At the DD-PBE0 on r²SCAN geometries level, an extra Ge atom in amorphous sp²-bonded BN (charge state 0, averaged over the lowest-energy site in each cell) (remark: not checked against measurements; the glass is a bond-switching model; the guest binds to a flaw of the glass in some cells; the glass settled further in some cells) shows a dissolution energy with respect to a free Ge atom of -4.08 eV. According to harmonic transition-state theory on r²SCAN+rVV10//rev-vdW-DF2, the conversion of one adsorbed H2O2 to 2 adsorbed OH species on the molybdenum (110) surface precovered by CH2CHCHCH2 at an areal density of 1.8 per nm² (slab area 1.12 × 10⁻¹⁴ cm² per cell) (remark: the same calculation in rev-vdW-DF2 missed its lab check on clean surfaces' barriers; the layer has a lower arrangement that the search missed; a lower path, on which other bonds change too, may exist; no saddle, as the path falls straight to the products; may be too fast, as any rise to the separated fragments isn't counted; a reactant or product has no intact minimum) has a 300 °C reverse rate constant per site at unit coverages, log10(k/s⁻¹) of -35.6. At the r²SCAN+rVV10 level, one N2 molecule in GeO2 (amorphous) (at one cell's bottleneck, in a ring of 7 Ge and 7 O atoms, centred 2.2 Å from the nearest atom of the undisturbed glass, closest contact N to O 2.55 Å) (remark: a learned potential made the glass) shows a jump length across the barrier of 7.3 Å, a max. net displacement of a matrix atom in the diffusion jump of 0.4 Å, a single-hop migration barrier from the shallower site (coarser settings) of 0.73 eV and a diffusion barrier of that individual hop from its more stable site, with coarser settings of 0.78 eV. At the PBEsol ΔSCF on r²SCAN+rVV10 geometries level, a Cl atom (bonded to W, and to Al of the surface; one of 4 alike) of intact adsorbed WCl5 on bare Al(111) (coverage 0.91 per nm²) (remark: not checked against measurements; may be in another magnetic state) shows a Cl 2p3/2 BE shift (after adding the work function of the surface without adsorbates, reference: Cl attached to H in HCl vapor) of -4.68 eV. At the PBE0-D4//rev-vdW-DF2 level, the sublimation 1/2 Nb2(C3H9NSi)2(NMe2)6(s) → NbC9H27N4Si(g) (C3H9NSi has SMILES C[Si](C)(C)[N-2]) (hypothetical molecular crystal built by substitution into the Ta analogue's structure, P-1, 6 f.u. per primitive cell) (remark: the same calculation in rev-vdW-DF2 missed its lab check on differences between like compounds) shows an electronic sublimation energy (no vibrational corrections) of 100.8 kJ/mol and a Δ_subH at 298 K (approximated by static Δ_subE − 2RT) of 95.8 kJ/mol. At the PBEsol on HSE06 geometries level, a pair made of a N-for-O substitution and interstitial H in A-lanthanum(III) oxide (charge -1, spin 1/2, on the O site with 6 La at a mean 2.73 Å, about C3v symmetry, nucleus: N with 1 H at 1.05 Å and 6 La at 2.67 to 2.83 Å, part of the defect, 1.05 Å from the atom with the most spin) (remark: this charge is never the stable one) shows a ¹⁴N isotropic hyperfine coupling constant of 2.82 MHz, an axial part b of the ¹⁴N hyperfine interaction (A∥ = a_iso + 2b) of 1.56 MHz, a ¹⁴N nuclear quadrupole coupling constant of 2.69 MHz and a net spin within the atom's Voronoi cell of 0.048 electrons. According to transition-state theory on HSE06-D3(BJ)//r²SCAN+rVV10 with a ωB97M-V cluster correction, the reaction GeH3SiH3(g) → GeH2SiH3* + H* (dissociative adsorption) at the two atoms of one dimer (bare Si and bare Si) on 2×1-reconstructed Si(001) with all other surface sites terminated by Cl (simulation box cross-sectional area: 2.36 nm2) (remark: r2SCAN+rVV10 missed its lab check on barriers) has a lg(k/s⁻¹) for passage over the barrier from the adsorbed state at 800 °C of 10.7 and a lg(k/s⁻¹) for passage over the barrier from the adsorbed state at 1000 °C of 11.0. At the HSE06 on r²SCAN geometries level, an O atom (bonded to 2 In and 2 Zn; 3.33 Å from the defect) at an O vacancy with one H 3.7 Å away (charge -1; as H on metal; the missing O was bonded to 4 Zn; the metals nearest to the vacant site are Zn at 1.3 Å, Zn at 1.7 Å, Zn at 1.7 Å, Zn at 2.8 Å and In at 3.3 Å) in amorphous oxide of In and Zn in the atomic ratio 1:3 (remark: such values missed their lab check; a learned potential made the glass; it may ionize in a larger cell; metals trap two of the electrons, and in HSE06 such forms are almost never as stable as charge +1; includes a lasting rearrangement of the glass) shows a C_Q (e²qQ/h) of ¹⁷O of 2.16 MHz. According to DD-PBE0 on HSE06 geometries, a Nb-for-Si substitution in 4H-carborundum (4H polytype, charge -1, spin 1, on the quasi-cubic site of Si, about C3v symmetry, nucleus: Si with 4 C at 1.84 to 1.92 Å, 2.9 Å from the atom with the most spin, mean of 3 alike) (remark: the isotropic part lacks core polarization) has a ²⁹Si isotropic hf coupling (A_xx + A_yy + A_zz)/3 of -26.7 MHz and a b(²⁹Si) (A∥ = a + 2b) of -0.45 MHz. According to PBEsol on r²SCAN geometries, N3Ta4 (space group I4/mmm, tetragonal) (rock-salt (B1) derivative with ordered vacancies) has a formation enthalpy of -1.10 eV/atom. According to HSE06 (partly with r²SCAN force constants) + T-matrix and Boltzmann transport, an Y-for-In substitution in indium mononitride (InN) (charge q = 0, n_def = 1×10²⁰ cm⁻³) (remark: the same calculation in r2SCAN missed its lab check) has a mean inverse phonon lifetime at 0.5 THz from the defect mass difference alone of 0.00091 ns⁻¹, a mean inverse phonon lifetime at 1 THz from the defect mass difference alone of 0.015 ns⁻¹, a mean inverse phonon lifetime at 1.5 THz from the defect mass difference alone of 0.078 ns⁻¹, a mean inverse phonon lifetime at 2 THz from the defect mass difference alone of 0.28 ns⁻¹, a mean inverse phonon lifetime at 3 THz from the defect mass difference alone of 3.5 ns⁻¹ and a mean inverse phonon lifetime at 4 THz from the defect mass difference alone of 7.1 ns⁻¹. According to HISS, Ge on Hf's site near the interface of amorphous HfO2 on amorphous SiO2 (0.1 Å into the amorphous HfO2 from interface 2, at a site bonded to 7 O) (remark: one site in one model; a metastable level in HSE06; the glass itself may hold the carrier; not converged with the cell's size; the same calculation in HSE06 missed its lab check) has a defect level (+1/0) above E_V of a-HfO2 of 0.39 eV.